DFT results

* amorphous In-Zn oxide (In:Zn = 5:1), O atom (bonded to 3 In; 3.34 Å from the defect) at an O vacancy holding two H (charge 0; as two H on metals; the missing O was bonded to 3 In; nearest metals In at 1.8 Å, In at 2.3 Å, In at 2.4 Å, In at 3.1 Å and In at 3.3 Å): DFT-r2SCAN (remark: not checked against measurements; a learned potential made the glass; with the core hole its sign may differ) initial-state chemical shift of the O 1s binding energy from its mean in the defect-free film -0.49 eV, initial-state contribution to the O 1s binding energy shift, referenced to the same atom with no defect present -0.05 eV
* amorphous In-Ga-Zn-O (In:Ga:Zn = 10:1:1), O atom (bonded to 2 In, 1 Ga and 1 Zn; 3.20 Å from the defect) at an O vacancy (charge +2; the missing O was bonded to 4 In; nearest metals In at 2.1 Å, In at 2.4 Å, In at 2.4 Å, In at 2.7 Å and In at 3.6 Å): DFT-r2SCAN (remark: not checked against measurements; a learned potential made the glass; without the cell's charged background, about 0.2 eV higher per unit of positive charge; with the core hole its sign may differ) initial-state chemical shift of the O 1s binding energy from its mean in the defect-free film 0.79 eV, initial-state contribution to the O 1s binding energy shift, referenced to the same atom with no defect present 0.35 eV
* a-InGaO (In:Ga = 1:1), O atom (bonded to 1 In and 2 Ga; 2.96 Å from the defect) at interstitial H (charge -1; as a hydroxyl; nearest metals Ga at 2.4 Å, In at 2.7 Å, In at 2.8 Å, Ga at 3.0 Å and Ga at 3.1 Å): DFT-r2SCAN (remark: not checked against measurements; a learned potential made the glass; it may ionize in a larger cell; metals trap two of the electrons, and in HSE06 such forms are almost never as stable as charge +1; without the cell's charged background, about 0.2 eV higher per unit of positive charge; with the core hole its sign may differ) initial-state chemical shift of the O 1s binding energy from its mean in the defect-free film 0.15 eV, initial-state contribution to the O 1s binding energy shift, referenced to the same atom with no defect present 0.18 eV
* amorphous In-Ga-Zn oxide (In:Ga:Zn = 3:1:1), O atom (bonded to 4 In; 2.86 Å from the defect) at an O vacancy holding one H (charge -1; as H on metal; the missing O was bonded to 2 In, 1 Ga and 1 Zn; nearest metals Zn at 2.0 Å, Ga at 2.1 Å, In at 2.3 Å, In at 2.5 Å and In at 3.2 Å): DFT-r2SCAN (remark: not checked against measurements; a learned potential made the glass; it may ionize in a larger cell; metals trap two of the electrons, and in HSE06 such forms are almost never as stable as charge +1; without the cell's charged background, about 0.2 eV higher per unit of positive charge; with the core hole its sign may differ) initial-state chemical shift of the O 1s binding energy from its mean in the defect-free film 0.43 eV, initial-state contribution to the O 1s binding energy shift, referenced to the same atom with no defect present -0.08 eV
* Ga2O3 in the amorphous phase, O atom (bonded to 3 Ga; 3.15 Å from the defect) at an O vacancy holding one H (charge +1; as H on metal; the missing O was bonded to 3 Ga; nearest metals Ga at 1.9 Å, Ga at 2.2 Å, Ga at 2.2 Å, Ga at 3.2 Å and Ga at 3.4 Å): DFT-r2SCAN (remark: not checked against measurements; a learned potential made the glass; without the cell's charged background, about 0.2 eV higher per unit of positive charge; with the core hole its sign may differ) initial-state chemical shift of the O 1s binding energy from its mean in the defect-free film 0.06 eV, initial-state contribution to the O 1s binding energy shift, referenced to the same atom with no defect present -0.20 eV
* a-GaZnO (Ga:Zn = 5:1), O atom (bonded to 3 Ga; 3.33 Å from the defect) at interstitial H (charge -1; as a hydroxyl; nearest metals Ga at 2.4 Å, Ga at 2.5 Å, Ga at 2.6 Å, Ga at 2.6 Å and Ga at 2.9 Å): DFT-r2SCAN (remark: not checked against measurements; a learned potential made the glass; metals trap two of the electrons; includes a lasting rearrangement of the glass; without the cell's charged background, about 0.2 eV higher per unit of positive charge; with the core hole its sign may differ) initial-state chemical shift of the O 1s binding energy from its mean in the defect-free film 0.29 eV, initial-state contribution to the O 1s binding energy shift, referenced to the same atom with no defect present 0.17 eV
* amorphous In-Ga-Zn-O (In:Ga:Zn = 2:1:1), O atom (neighbours Ga at 1.82 Å (which has 4 O), Zn at 2.08 Å (4 O), Zn at 2.09 Å (4 O), In at 2.26 Å (4 O); 2.1 Å from the defect) at an O vacancy (charge 0; the missing O was bonded to 1 In and 2 Ga; nearest metals In at 1.6 Å, Ga at 1.7 Å, Ga at 2.2 Å, Zn at 3.4 Å and Zn at 3.5 Å): DFT-r2SCAN (remark: not checked against measurements; a learned potential made the glass; with the core hole its sign may differ) initial-state chemical shift of the O 1s binding energy from its mean in the defect-free film 0.40 eV, initial-state contribution to the O 1s binding energy shift, referenced to the same atom with no defect present 0.35 eV
* a-InGaO (In:Ga = 2:1), O atom (bonded to 2 In and 1 Ga; 2.74 Å from the defect) at an O vacancy holding two H (charge 0; as two H on metals; the missing O was bonded to 1 In and 2 Ga; nearest metals Ga at 1.9 Å, Ga at 2.0 Å, In at 2.5 Å, In at 3.1 Å and In at 3.3 Å): DFT-r2SCAN (remark: not checked against measurements; a learned potential made the glass; with the core hole its sign may differ) initial-state chemical shift of the O 1s binding energy from its mean in the defect-free film -0.14 eV, initial-state contribution to the O 1s binding energy shift, referenced to the same atom with no defect present -0.08 eV
* amorphous In-Ga-Zn-O (In:Ga:Zn = 5:1:6), O atom (bonded to 2 In, 1 Ga and 1 Zn; 2.90 Å from the defect) at interstitial H (charge -1; as a hydroxyl; nearest metals Ga at 2.4 Å, In at 2.5 Å, Ga at 2.5 Å, Zn at 2.6 Å and Zn at 2.6 Å): DFT-r2SCAN (remark: not checked against measurements; a learned potential made the glass; it may ionize in a larger cell; metals trap two of the electrons, and in HSE06 such forms are almost never as stable as charge +1; includes a lasting rearrangement of the glass; without the cell's charged background, about 0.2 eV higher per unit of positive charge; with the core hole its sign may differ) initial-state chemical shift of the O 1s binding energy from its mean in the defect-free film -0.09 eV, initial-state contribution to the O 1s binding energy shift, referenced to the same atom with no defect present 0.05 eV
* a-InGaO (In:Ga = 1:2), O atom (bonded to 1 In and 2 Ga; 2.75 Å from the defect) at an O vacancy holding two H (charge +2; as one H on metal and a hydroxyl; the missing O was bonded to 3 Ga; nearest metals Ga at 1.8 Å, Ga at 2.3 Å, Ga at 2.7 Å, Ga at 3.0 Å and Ga at 3.0 Å): DFT-r2SCAN (remark: not checked against measurements; a learned potential made the glass; without the cell's charged background, about 0.2 eV higher per unit of positive charge; with the core hole its sign may differ) initial-state chemical shift of the O 1s binding energy from its mean in the defect-free film 0.03 eV, initial-state contribution to the O 1s binding energy shift, referenced to the same atom with no defect present 0.19 eV
* amorphous In-Ga-Zn-O (In:Ga:Zn = 1:4:1), O atom (bonded to 2 In and 1 Ga; 2.80 Å from the defect) at interstitial H (charge +1; as a hydroxyl; nearest metals Ga at 2.4 Å, Ga at 2.4 Å, Ga at 2.7 Å, In at 3.1 Å and Ga at 3.1 Å): DFT-r2SCAN (remark: not checked against measurements; a learned potential made the glass; without the cell's charged background, about 0.2 eV higher per unit of positive charge; with the core hole its sign may differ) initial-state chemical shift of the O 1s binding energy from its mean in the defect-free film -0.11 eV, initial-state contribution to the O 1s binding energy shift, referenced to the same atom with no defect present 0.20 eV
* amorphous In-Ga-Zn-O (In:Ga:Zn = 1:3:6), O atom (bonded to 1 Ga and 2 Zn; 2.96 Å from the defect) at interstitial H (charge -1; as a hydroxyl; nearest metals Zn at 2.6 Å, Zn at 2.6 Å, Zn at 2.6 Å, Ga at 2.6 Å and Zn at 2.8 Å): DFT-r2SCAN (remark: not checked against measurements; a learned potential made the glass; it may ionize in a larger cell; metals trap two of the electrons, and in HSE06 such forms are almost never as stable as charge +1; includes a lasting rearrangement of the glass; without the cell's charged background, about 0.2 eV higher per unit of positive charge; with the core hole its sign may differ) initial-state chemical shift of the O 1s binding energy from its mean in the defect-free film -0.47 eV, initial-state contribution to the O 1s binding energy shift, referenced to the same atom with no defect present -0.15 eV